Compound; Symmetry; Theory; Result
InGa6Sb7; #160; PBEsol; bulk modulus 50 GPa
chromium diarsenide (CrAs2); #187; HSE06; lowest zone-centre optic mode frequency (negative when imaginary) 178.5 cm-1